Simulation summary

## Sc₂Tc₃Si (space group #166), spin-orbit: if heavy
r²SCAN with the coupling to phonons results
γ (r2SCAN, with SOC correction if any): 11.81 mJ/(mol K²)

## CuBe (space group Pm-3m), spin-orbit: if heavy
r²SCAN with the coupling to phonons results
γ (r2SCAN, with SOC correction if any): 1.46 mJ/(mol K²)

## Ca2AuIn8 (space group P4/mmm)
Eliashberg theory (on r²SCAN's linear response, with PBEsol's spin-orbit correction) results
γ (r2SCAN, with SOC correction if any): 18.24 mJ/(mol K²)
superconducting transition temperature from anisotropic Eliashberg theory in r2SCAN, including any correction for spin-orbit coupling: 1.8 K
λ: 0.68
isotropic Eliashberg T_c (r2SCAN, SOC-corrected where applicable): 1.7 K
relative spread of the superconducting gap over the Fermi surface (r2SCAN, with any SOC correction): 23 %
clean-limit λ_L (r2SCAN, SOC-corrected where applicable): 47 nm

## ThSi2-type barium digermanide, spin-orbit: if heavy
r²SCAN with the coupling to phonons results
γ (r2SCAN, with SOC correction if any): 5.12 mJ/(mol K²)